DFT results

Crystal & Symmetry & System & Method & Remark & Result \\
\hline
bare Ru(0001) & - & reaction Ru(EtCp)2 → C14H17Ru* + H* (by C-H scission; Ru(EtCp)2 = bis(ethylcyclopentadienyl)ruthenium) at a full inhibitor layer of pyridine (bound by pyridine → pyridine*; 2.5 per nm²), less one molecule per cell,, 1.57 nm² cell & r²SCAN+rVV10 & not checked against measurements & transition-state energy referenced to the reactants at infinite separation 0.10 eV; activation energy E_a referenced to the adsorbed state 1.37 eV; E_TS(inhibited) − E_TS(uninhibited), each at its best site 2.39 eV; reaction energy before product desorption, relative to the separated reactants -0.34 eV \\
an isolated pair of neutral Cr and Mo atoms & - & lowest electronic state found, classical scattering by the repulsive part of the potential, by centre-of-mass energy & scalar-relativistic CCSD(T) & not checked against measurements; less sure, as one determinant describes the pair poorly & diffusion cross section at 100 eV 3.49 Å²; diffusion cross section at 300 eV 2.31 Å²; diffusion cross section at 1000 eV 1.34 Å²; diffusion cross section at 3000 eV 0.693 Å² \\
Sn(NEtMe)4 adsorbed on hydroxylated α-Al2O3(0001), with 15.3 bridging OH per nm² & - & not dissociated, surface concentration 0.73E14 cm-2 & r²SCAN+rVV10 & - & min. d(H···N), H-bond with surface O-H as the donor 2.31 Å; largest Δd(Sn-N) on adsorption 0.028 Å; largest Δd(C-N) on adsorption 0.016 Å \\
rhombohedral indium gallium zinc oxide (ZnInGaO4) & R3m & scandium incorporated on the zinc sublattice, modeled as ordered, charge state q = +1 & HSE & - & Sc–O distance to the 3 nearest O neighbors 2.00 Å; longitudinal force constant Φ_L(Sc–O) for the 3 O atoms nearest to Sc 9.3 eV/Å²; distance between Sc and its 4th closest O neighbour 2.02 Å; bond-stretching force constant k between Sc and its 4th closest O atom 7.5 eV/Å²; distance between Sc and its 5th closest O neighbour 2.32 Å; bond-stretching force constant k between Sc and its 5th closest O atom 0.2 eV/Å² \\
MoO((CH3)3CN)* decomposition to MoO* and (CH3)3CN* over Mo(321) & - & - & harmonic transition-state theory on RPBE//rev-vdW-DF2 & - & log10(k_1/s⁻¹), forward step, T = 200 °C 6.3; log10(k_1/s⁻¹), forward step, T = 300 °C 7.5; log10(k_1/s⁻¹), forward step, T = 400 °C 8.3; log10(k_rev/s⁻¹) at 300 °C, per site at unit coverages 5.4 \\
Σ19 (331)[1-10] symmetric tilt grain boundary in L12 Al3Sc & - & - & r²SCAN & - & distance from the centre of the largest interstitial void to the nearest atomic nucleus 2.37 Å \\
NaCl-type Al0.67Sc0.33N with Hf on 18.8% of cation sites, compensated by 6.25% cation-site vacancies & - & fully relaxed Al20Sc16Hf9N48 supercell, one special quasi-random structure & r²SCAN+rVV10 & - & mean q_B(Sc) 1.89 e; mean q_B(Al) 2.51 e; mean q_B(Hf) 2.37 e; mean q_B(N) -2.12 e \\
gas-phase dissociative attachment (e + SnF(OH)3 → OH + SnF(OH)2⁻) & - & - & CCSD(T)//ωB97X-D3(BJ) & not checked against measurements & E_th (thermochemical, 0 K) 0.45 eV \\
Si–O bond cleavage in SiF3-OH by H2O in the aqueous phase & - & in neat water with 3 additional explicit waters, associative route & r²SCAN-D4/SMD//B3LYP-D4 & this method missed its lab check; the change with temperature is unreliable & log10 k (Eyring, per bond, k in s⁻¹, 80 °C, pure water) 9.1; log10 k (Eyring, per bond, k in s⁻¹, 160 °C, pure water) 8.4 \\
Ru(CH3CH(CH2)CH3)Cl3* → Ru(CH3C(CH2)CH3)Cl3* + H* on the Al-terminated RuAl(100) surface & - & - & rev-vdW-DF2 & this method missed its lab check; the barrier may be too low, as DFT didn't follow the whole path & activation energy from the adsorbed reactant 0.40 eV \\
gaseous Nb(SiH3)Cl4⁻ & - & doublet, anion of: tetrachloro(silyl)niobium & ωB97X-D3(BJ) & - & niobium–silicon distance 2.577 Å; smallest niobium–chlorine internuclear separation (central atom to ligand) 2.321 Å; maximum Nb–Cl distance (central atom to ligand) 2.403 Å; smallest Cl–Nb–Cl bond angle 91 degrees; largest angle subtended at Nb by two Cl atoms 174 degrees; min ∠Cl-Nb-Si 84 degrees \\
In-Ga-Zn oxide (amorphous, 1:4:1 metal atomic ratio) & - & Ga atom (bonded to 5 O; 3.58 Å from the defect) at interstitial H (charge -1; as H on metal; nearest metals Ga at 1.6 Å, Ga at 2.2 Å, Ga at 3.2 Å, Ga at 3.3 Å and In at 3.4 Å) & r²SCAN & not checked against measurements; a learned potential made the glass; usually not the lowest form at this charge; includes a lasting rearrangement of the glass; without the cell's charged background, about 0.2 eV higher per unit of positive charge; with the core hole its sign may differ & Ga 1s binding energy shift in the initial-state approximation, relative to the Ga mean in the pristine film -0.45 eV; Ga 1s binding energy shift without final-state effects, relative to the same atom in the absence of the defect -0.03 eV \\